Calculated properties

Formula, Symmetry, Case, Method, Remark, Result
CdCaK2Sb2, No. 115, +2.4% uniaxial strain along [100], DFT (PBEsol), -, calculated minimum direct energy gap 0.692 eV
LaCaPTe, No. 160, -, DFT-LDA, -, electron effective mass 0.35 mₑ
NiAg4Sn, C2/m, on the lattice of PdAg4Sn, r2SCAN meta-GGA, without LO-TO splitting, top zone-centre optical mode 167 1/cm
RbCl2F, No. 123, +0.5% uniaxial strain along [100], DFT-LDA, -, "strain-induced change in total energy -0.027 meV per atom; uniaxial stress (+ tensile, − compressive) 0.131 GPa"
Al4GaInPd4, No. 12, at 6 GPa, r2SCAN meta-GGA, -, frequency of the lowest Γ-point optical mode (negative values denote imaginary frequencies) 60.73 1/cm
Zr2N2O, I4/mmm, -, HSE06 hybrid DFT, without LO-TO splitting, top zone-centre optical mode 758 1/cm
Al5P3As2, I-4m2, -, SOGGA, doubtful, electron effective mass 0.35 mₑ
Zn4SeS3, P-43m, -, vdW-DF3-opt2, -, ΔH_mix relative to ZnS (F-43m) and ZnSe (F-43m) 7.780 meV per atom
VMg3O4, No. 13, -, DFT (PBEsol), doubtful, hole eff. mass (directional harmonic avg.) 3.305 mₑ
Al3PtRhRu, No. 38, -, r2SCAN meta-GGA, -, DOS within ~0.2 eV of E_F 0.204 states/eV per atom
Ni2W, No. 71, on the lattice of WPt2, DFT (PBEsol), -, DOS within ~0.2 eV of E_F 0.819 states/eV per atom; average v_F 3.357 10⁵ m/s
PdLi2H4, No. 139, -, DFT (PBEsol), -, elastic constant C13 8.11 GPa; elastic constant C33 68.49 GPa; elastic constant C44 4.72 GPa; polycrystalline Poisson's ratio ν (Hill average) 0.319
GaNi2La, No. 166, -, HISS, -, DOS within ~0.2 eV of E_F 0.551 states/eV per atom; average v_F 5.238 10⁵ m/s
RbLiZnS2, I-4m2, -, DFT (PBEsol), without LO-TO splitting, top zone-centre optical mode 426 1/cm
Fe2BC, No. 38, -, HSE06 hybrid DFT, without LO-TO splitting, top zone-centre optical mode 966 1/cm
Ti4C2GeAl, No. 187, -, r2SCAN meta-GGA, -, basal-plane ρ_e-ph at room temperature 15.24 μΩ-cm; c-axis resistivity due to electron-phonon scattering at room temperature 28.88 μΩ-cm; electron-phonon coupling strength λ 0.245; electronic mean free path ℓ at room temperature 10.05 nm
SnSi4C5, Imm2, -, PET-OMat-S (machine-learned potential), -, mean atomic volume 11.5 Å³ per atom
platinum(IV) sulfide (PtS2), No. 166, -, TM, -, calculated minimum direct energy gap 0.987 eV
CaMg3Rh4N4, I4/mmm, -, r²SCAN+D3(BJ)-ATM, -, mean atomic volume 13.1 Å³ per atom
ScZrSi4, F-43m, -, r²SCAN+SOC, -, mean atomic volume 15.2 Å³ per atom
AlYCl6, No. 5, -, TASK, doubtful, electron effective mass 1.62 mₑ
Mg2Hg3S5, R-3m, -, r²SCAN+SOC, -, DOS within ~0.2 eV of E_F 0.254 states/eV per atom
Ni3IrCo5, No. 157, -, PET-OMat-S (machine-learned potential), -, mean atomic volume 11.3 Å³ per atom
TaLaBa2O6, No. 148, +2.4% biaxial strain in the (10-10) plane, r2SCAN meta-GGA, -, frequency of the lowest Γ-point optical mode (negative values denote imaginary frequencies) 56.26 1/cm